Computed values

When monoclinic Pm1 Rb3 Se6 Tb2 (C2/m, no. 12) is calculated with HSE06 (remark: 4f levels left out), the calculated smallest direct band-gap energy E_g,dir is 3.15 eV.

We ran r2SCAN+rVV10 on rhombohedral C1 Sb2 Ta2 (R-3m, no. 166) and found that its ε_2^inter(0.5 eV) is 27, its ε_2^inter(0.75 eV) is 44, its ε_2^inter(1 eV) is 32, its ε_2^inter(1.25 eV) is 24, its ε_2^inter(1.5 eV) is 15 and its ε_2^inter(2 eV) is 20.

When tetragonal Mg5 Pt4 Y9 (P4/mmm, no. 123) is calculated with r²SCAN, the bandwidth of hyperbolic dispersion is 0.00 eV and the mean imaginary dielectric constant ε₂ due to interband transitions at wavelengths of 800 to 2500 nm is 37.

We ran r²SCAN on beta-TiFeH (Pmma, no. 51) and found that its hydrogen electric field gradient (V_zz) is 0.94 ×10²¹ V/m², its η of the EFG at H is 0.14, its magnitude of the H quadrupole coupling constant is 0.065 MHz and its highest-frequency H NQR line is 0.051 MHz.

When hexagonal Ag1 Al3 La3 Si2 (P-62m, no. 189) is calculated with r²SCAN, the absorption cross section per particle volume (C_abs/V) for a small sphere immersed in water, 400 to 700 nm is 13 μm²/μm³ and the absorption cross section per particle volume (C_abs/V) for a small sphere immersed in water, 700 to 1350 nm is 3.8 μm²/μm³.

When monoclinic Br6 La1 Na1 Rb2 (P2_1/c, no. 14) is calculated with r2SCAN+rVV10, the energy above the convex hull is 39 meV/atom, the cohesive energy is 3.67 eV per atom and the ρ is 3.81 g/cm3.

When tetragonal Br5 Cd1 Cs1 Rb2 (I4/mcm, no. 140) is calculated with r2SCAN+rVV10, the formation enthalpy is -1.71 eV per atom.

When tetragonal Ca2 Ga4 In1 Ir3 (P-4m2, no. 115) is calculated with r²SCAN, the calcium electric field gradient (V_zz) is 2.24 ×10²¹ V/m², the η of the EFG at Ca is 0.08, the magnitude of the Ca quadrupole coupling constant is 2.21 MHz, the highest-frequency Ca NQR line is 0.474 MHz, the indium electric field gradient (V_zz) is 6.77 ×10²¹ V/m² and the η of the EFG at In is 0.00.

We ran r²SCAN on cubic strontium fluorosilicate (Fm-3m, no. 225) and found that its strontium electric field gradient (V_zz) is 0.00 ×10²¹ V/m², its silicon electric field gradient (V_zz) is 0.00 ×10²¹ V/m², its fluorine electric field gradient (V_zz) is 12.8 ×10²¹ V/m² and its η of the EFG at F is 0.00.

When tetragonal Fr2 H4 Mg1 (I4/mmm, no. 139) is calculated with r²SCAN, the electron effective mass in the ab plane is 0.43 m₀ and the electron effective mass along the c axis is 0.40 m₀.

We ran r²SCAN on tetragonal Al1 Ga1 La1 Pt2 (P4/nmm, no. 129) and found that its magnitude of the Ga quadrupole coupling constant is 8.25 MHz, its highest-frequency Ga NQR line is 4.13 MHz, its aluminum electric field gradient (V_zz) is -1.08 ×10²¹ V/m², its η of the EFG at Al is 0.00, its magnitude of the Al quadrupole coupling constant is 3.82 MHz and its highest-frequency Al NQR line is 1.15 MHz.

We ran r²SCAN on hexagonal Ga3 Ti3 V2 (P6_3/mcm, no. 193) and found that its mean Bader effective charge Q_B of Ti is 1.08 e, its mean Bader effective charge Q_B of V is 0.64 e and its mean Bader effective charge Q_B of Ga is -1.51 e.